Calculated properties

Q: What does r2SCAN meta-GGA give for Cd2SeS (Pmc2_1, No. 26)?
A: The ΔHf is -0.78 eV per atom.

Task: estimate the r²SCAN+rVV10 result for TlBeF3 (Pnma).
Answer: ΔHf -2.92 eV per atom

Q: What does r2SCAN meta-GGA give for weberite (Na2MgAlF7)?
A: The ΔHf is -3.58 eV per atom.

Q: What does r2SCAN meta-GGA give for CaCO3 (C2/c, No. 15)?
A: The ΔHf is -2.42 eV per atom.
Experiment gives CaCO3 (R-3c) a formation enthalpy of -1206.9 kJ/mol, or -2.5017 eV/atom (298 K).

Task: estimate the r2SCAN meta-GGA result for Co9Ni7H4 (P-3m1, No. 164).
Answer: ΔHf 0.02 eV per atom

Task: estimate the r²SCAN+D4 result for SbBr2F (P21).
Answer: ΔHf -1.25 eV per atom

Task: estimate the r2SCAN meta-GGA result for SrRuRhAs2 (I-4m2).
Answer: ΔHf -0.86 eV per atom

Q: What does GGA-PBE give for SmSCl (Pmmn, No. 59)?
A: The ΔHf is -2.19 eV per atom.

Task: estimate the rev-vdW-DF2 result for NaTaS3 (Cmcm, No. 63).
Answer: ΔHf -1.08 eV per atom

Q: What does r2SCAN meta-GGA give for MnNiBe2 (F-43m)?
A: The ΔHf is -0.17 eV per atom.

Task: estimate the GGA-PBE result for EuRu2P2 (I4/mmm, No. 139).
Answer: ΔHf -0.98 eV per atom

Task: estimate the r2SCAN meta-GGA result for Na3Hg (Fm-3m, No. 225).
Answer: ΔHf -0.14 eV per atom
Experiment gives Na3Hg (phase not stated) a formation enthalpy of -46.9 kJ/mol.

Q: What does r2SCAN meta-GGA give for Pt2CuZn (P4/mmm, No. 123)?
A: The ΔHf is -0.41 eV per atom.

Q: What does r²SCANh give for CuBS2 (C222, No. 21)?
A: The ΔHf is -0.44 eV per atom.

Q: What does HSE06 hybrid DFT give for Na2Ga2O(BO3)2 (Ama2, No. 40)?
A: The ΔHf is -2.21 eV per atom.

Q: What does GGA-PBE give for Pr3Cr4Si6C2 (Cmmm, No. 65)?
A: The ΔHf is -0.45 eV per atom.